DFT results

We ran r2SCAN on Be2GaPTe2 (space group P6_3mc, No. 186) and found that its E_form is -0.46 eV/atom.

When PbMg(CO3)2 (space group R-3c, No. 167) is calculated with r2SCAN, the B0 is 91 GPa.